Calculated properties

DFT-PBEsol predicts that randomly distributed Ni_Si substitutional defects in Ni2Si (Pnma) (c = 12.0/100 per lattice site, or 36% relative to Si sites only) (remark: a cell changed shape, which a film might not allow) has a minimum interatomic distance r_min for Si-Si pairs of 2.72 Å, a minimum interatomic distance r_min for Si-Ni pairs of 2.26 Å and a minimum interatomic distance r_min for Ni-Ni pairs of 2.34 Å.

r2SCAN+rVV10 gives a zero-bias junction of FE Hf0.5Zr0.5O2(001) (Pca2_1) with Ti-terminated TiN(111) on both sides (8 cation planes thick, ordered alloy, rock-salt TiN strained to fit the film, abrupt single-domain model, polarization counted from cubic fluorite, with 1 O removed for each outermost cation at its top interface, polarized toward the top interface) (remark: not checked against measurements; a band edge is near the Fermi level in r2SCAN+rVV10, so carriers may spill into the film) an out-of-plane zero-field polarization of the structure at the film center, relative to cubic fluorite of 47.0 μC/cm² and a dielectric displacement at the film centre of 45.3 μC/cm².

ωB97M-V/SMD//B3LYP-D4 with no outer waters gives the aqueous conversion of [Co(H3SiO4)(H2O)5]²⁺ (octahedral, singlet, ligand bound by 1 O, protonated at O ×3) to [Co(H3SiO4)(H2O)5]²⁺ (octahedral, quintet, ligand bound by 1 O, protonated at O ×3) (ligand, in any protonation state: silicate) (remark: not checked against measurements) a standard ΔG at 25 °C of 7.7 kJ/mol.

HSE06 on r2SCAN+rVV10 geometries predicts that centrosymmetric orthorhombic (Pbcn) HfO2 with Zr dopants on 25% of the metal sites (zero pressure, one Hf24Zr8O64 SQS) (remark: not checked against measurements) has an energy difference from the polar Pca2_1 phase, E − E(Pca2_1) of 7.4 meV per formula unit.

optB88-vdW on rev-vdW-DF2 geometries predicts that an ordered monolayer of the alcohol C12H26O (R-OH → RO* + ½ H2, R = dodecyl) on adsorbate-free Mo(110) surface (surface density 4.09 molecules per nm², 2 in each cell) (remark: not checked against measurements) has an energy change per molecule on reaction of the gas with the uncoated surface (negative if energy is released) of -3.07 eV.

PBE0-D3(BJ)//ωB97X-D3(BJ) predicts that the gas-phase ion-pair formation e⁻ + Hdmamp → CH3C(CH2)(CH3)OH⁺ (rearranged) + NMe2⁻ + e⁻ (parent molecule: 1-dimethylamino-2-methyl-2-propanol) (remark: not checked against measurements) has a thermodynamic threshold energy at 0 K of 8.60 eV.

TASK predicts that oxygen vacancy (V_O) in the vicinity of the Al2O3/Al0.25Ga0.75N(0001) interface (a-Al2O3/Al0.25Ga0.75N(000-1) N-face, interface 2, 1.1 Å into the a-Al2O3, site bonded to 3 Al) (remark: one site in one model; the defect moves or rebonds away from this site; the same calculation in HSE06 missed its lab check) has a U_eff (q = 0) of 2.64 eV.

LAK ΔSCF on r2SCAN geometries predicts that an In atom (with a share of the trapped electrons; neighbours O at 2.10, 2.14 and 2.19 Å; nearest metal Ga at 2.64 Å; 2.02 Å from the defect) at an O vacancy (charge 0; the missing O was bonded to 1 In and 2 Ga; nearest metals Ga at 2.0 Å, In at 2.0 Å, Ga at 2.7 Å, Ga at 3.2 Å and In at 3.5 Å) in amorphous In-Ga oxide (In:Ga = 3:1) (remark: not checked against measurements; a learned potential made the glass) has an In 3d chemical shift in binding energy, referenced to the average of all In sites in the defect-free film of -0.57 eV.

HSE06 on r2SCAN geometries gives an O atom (bonded to 2 In and 1 Ga; 3.58 Å from the defect) at an O vacancy holding one H (charge +1; as H on metal; the missing O was bonded to 1 In and 3 Ga; nearest metals Ga at 2.0 Å, In at 2.3 Å, Ga at 2.4 Å, Ga at 2.9 Å and In at 3.6 Å) in a-In-Ga-O (cation ratio In:Ga = 1:5) (remark: such values missed their lab check; a learned potential made the glass) a ¹⁷O QCC (C_Q) of 5.66 MHz.

scalar-relativistic MP2 predicts that an isolated pair of neutral N and Ru atoms (lowest electronic state found, relative to the separate atoms) (remark: not checked against measurements; far from CCSD(T), as second order isn't enough) has a pair interaction energy at an interatomic distance of 1.4 Å of -5.292 eV.

r2SCAN+rVV10 predicts that a free-standing (001) slab of polar orthorhombic (Pca21) HfO2 with 8 cation layers (polarization along c, 1 F⁻ adsorbed on the positive surface and 1 O replaced by F on the negative surface per 26 Å² cell) (remark: not checked against measurements; the k-mesh can miss a band edge) has an ionisation energy of the positively polarised face of 6.61 eV, an ionization potential of the negatively polarized surface of 7.38 eV, an E_vac − E_CBM at the positive polar face of 2.42 eV, an Eea (negatively polarised face) of 3.18 eV and a calculated energy band gap (counting any surface states) of 4.2 eV.

DLPNO-CCSD(T)/CBS//B3LYP-D4 plus ωB97M-V/SMD solvation predicts that hydrolytic Si–N scission by liquid H2O in a Si(NH2)(OH)2-NH2 cluster representing silicon nitride (neat H₂O, 3 added explicit H₂O, associative route other than the lowest-lying one located) (remark: this method missed its lab check; ωB97M-V's Si-N barriers are far below those from measured etch rates) has a maximum Gibbs energy rise from the reactants or any minimum to a later transition state at 25 °C of 69.2 kJ/mol.

a collision-limit estimate on CCSD(T)//PBE0-D3(BJ) with Lindemann falloff gives the gas-phase reaction WO2Br2 → WO2Br + Br (remark: not checked against measurements) a log10 of the upper limit to the rate constant in s⁻¹ at 300 °C in 100 Pa of N2 of -18.5.

r2SCAN-D4//ωB97X-D3(BJ) gives the gas-phase ion-pair formation e⁻ + CHF2CF2CHF2 → CHF2CF2CF2⁺ + H⁻ + e⁻ (parent molecule: 1,1,2,2,3,3-hexafluoropropane) (remark: not checked against measurements) a thermodynamic threshold energy at 0 K of 12.35 eV.

r2SCAN on r2SCAN+rVV10 geometries gives a surface O atom (bonded to Si, and to Si of the adsorbate; level with the adsorbate-free surface's top heavy atom) beside the adsorbed product of the step O-H* + SiMe3(NMe2) → O-SiMe3* + HNMe2 on OH/Si(111) (1 ML, atop) (adsorbed at an areal density of 0.87/nm²) (remark: an idealized termination; the product may have lower forms) a ground-state q_Bader(O) of -1.65 e and a Bader charge of O with the core hole (hole charge included) of -0.95 e.

HISS predicts that molecular N2 trapped interstitially in an amorphous In/Ga/Zn oxide, In:Ga:Zn = 4:1:1 (relative to N2 in the gas phase, Fermi level at the CBM, averaged over positions next to voids) (remark: a learned potential made the glass; not checked against measurements; without dispersion) has a formation energy at charge 0 of 1.14 eV.

r2SCAN-D4//ωB97X-D3(BJ) gives the gas-phase dissociative electron attachment e⁻ + AlMe2(PH3) → AlMe(PH3)⁻ + CH3 (remark: not checked against measurements) a thermodynamic threshold energy at 0 K of 1.94 eV.

ωB97M-V//ωB97X-D3(BJ) predicts that the gas-phase ion-pair formation e⁻ + IrCp(py) → IrCp⁻ + pyridine⁺ + e⁻ (py: pyridine) (remark: not checked against measurements) has a thermodynamic threshold energy at 0 K of 11.57 eV.

scalar-relativistic ωB97M-V gives an isolated system of one neutral fluorine atom and one neutral tin atom (energies in the center-of-mass system, collision at zero impact parameter, lowest state found) (remark: not checked against measurements) a r_min at 1000 eV of 0.4831 Å and a r_min at 3000 eV of 0.315 Å.

DFT-PBEsol gives (Mg, Ta) co-doped layered hexagonal AlN with 25% Mg and 12.5% Ta on the cation sites, layers held flat (in-plane lattice fixed to that of wurtzite (0001) at +3% biaxial strain, one Al30Mg12Ta6N48 special quasirandom structure) (remark: not checked against measurements) a lattice parameter a of 3.323 Å and a c of 4.327 Å.

optB86b-vdW gives 3R-stacked bilayer WSe2 (AbA BcB) (stacking sequence read from the bottom up, capital letters denote anions) (remark: not checked against measurements) a calculated energy band gap of 1.4 eV.

transition-state theory on HSE06-D3(BJ)//r2SCAN+rVV10 gives the reaction [C2H3O2]* + Hf(NMe2)4 → NMe2* + [C2H3O2]Hf(NMe2)3* (Hf(NMe2)4 = tetrakis(dimethylamido)hafnium) at a full inhibitor layer of acetic acid (bound by AcOH + OH* → C2H3O2* + H2O; 4.1 per nm²), less one molecule per cell, on a-TiO2 with a surface OH coverage of 4.1 per nm² (10 Pa gas pressure, 1.46 nm² cell) (remark: not checked against measurements; one patch of a glass that a learned potential made; other bonds change too; the product can fall back, so it assumes a further step that takes 1 s; with estimated vibrations) a log10(net TOF / s⁻¹) at 150 °C, without competing reactions of -3.5, a log10(net TOF / s⁻¹) at 250 °C, without competing reactions of -6.5 and a log10(net TOF / s⁻¹) at 350 °C, without competing reactions of -8.5.

TASK on r2SCAN geometries gives bulk SiGe (F-43m) in which 1.56% of the germanium sites are occupied by bismuth (impurity density 3.7×10²⁰ cm⁻³) (chemically ordered alloy, periodic neutral impurities, r2SCAN lattice of the undoped host, spin-orbit coupling neglected) (remark: not checked against measurements) a height of the Fermi level above the conduction band bottom for rigid-band doping of the pure crystal to the same free-electron density of 0.148 eV and a rigid-band DOS at EF of the host at the same n-type carrier concentration of 3.6e+21 per eV per cm³.

r2SCAN+rVV10 gives Ni adatom on a freestanding 1T-phase SnSe2 monolayer a favored charge state with the Fermi energy at the gap centre of 0.00 e.

rev-vdW-DF2 gives CCCC/Al3Sc(111) with mixed Al/Sc termination a nearest surface Al distance from adsorbate C of 2.02 Å, a nearest surface Sc distance from adsorbate C of 2.23 Å and a longest C-C bond length in the adsorbate of 1.35 Å.

ωB97M-V/SMD//B3LYP-D4 predicts that Si–Ge bond oxidation in Si(GeH3)F2-GeH3 (SiGe model cluster) by aqueous HO2⁻ (stepwise oxidation mechanism, 3 additional explicit waters, etchant concentration 1 mol/L) (remark: this method missed its lab check; the change with temperature is unreliable; another path, with a much lower barrier, may be taken instead; ωB97M-V's barriers for Ge and SiGe are far above those from measured etch rates) has a maximum Gibbs energy rise from the reactants or any minimum to a later transition state at 80 °C of 32.6 kJ/mol and a log10 of the Eyring rate constant per bond (s⁻¹) at 80 °C and 1 M etchant of 8.0.

DFT-HSE06 predicts that near-interface Si_In plus H in an a-Al2O3/a-In3GaZn2O8 stack (2.3 Å into the a-In3GaZn2O8 from interface 1) (remark: one site in one model) has a total spin magnetic moment (q = +2) of 0.00 Bohr magnetons.

DFT-r2SCAN predicts that an O atom (bonded to 1 In and 3 Zn; 3.98 Å from the defect) at interstitial H (charge -1; as a hydroxyl; nearest metals Zn at 2.6 Å, In at 2.7 Å, In at 2.8 Å, Zn at 2.9 Å and Zn at 2.9 Å) in a-In-Zn-O (cation ratio In:Zn = 1:3) (remark: such values missed their lab check; a learned potential made the glass; it may ionize in a larger cell; metals trap two of the electrons, and in HSE06 such forms are almost never as stable as charge +1) has a ¹⁷O QCC (C_Q) of -1.85 MHz and a η (EFG) of 0.81.

DFT-PBEsol predicts that tetragonal (P42/nmc) ZrO2 with Sr on 3.12% of the cation sites and compensating vacancies on 1.56% of the O sites (clamped to the polar phase's (111) plane at -1% biaxial strain, in its own lowest orientation, one quasi-random Zr31SrO63 cell) (remark: not checked against measurements) has a mean electronic dielectric constant of 5.51.

HSE06 at r2SCAN's lattice predicts that the point defect N_O in monoclinic ZrO2 (P21/c) (charge state -1, 4-fold coordinated O site, C1 symmetry) has a mean separation of the defect's nitrogen atom from 4 neighbouring zirconium atoms of 2.152 Å.

RPBE//r2SCAN+rVV10 predicts that a full inhibitor layer of iodoethane (bound by EtI → C2H4* + I* + ½ H2) on W(110) (clean surface) (grafting density 2.7 molecules/nm², 1.48 nm² simulation cell) (remark: r2SCAN+rVV10 missed its lab check on layers' densities and losses; the first product reacted further) has a mean per-molecule reaction energy (ΔE) of -1.44 eV and a reaction energy of re-inserting the least stable molecule into the layer of -0.93 eV.

r2SCAN-D4//ωB97X-D3(BJ) gives gaseous Ru(CO)(PH3) (name: carbonyl(phosphine)ruthenium) (remark: not checked against measurements; a ground state's spin is unsure) a vertical ionization potential of 7.16 eV, an AIE of 6.63 eV, a vertical electron affinity (VEA) of 0.92 eV and an EA_ad of 1.09 eV.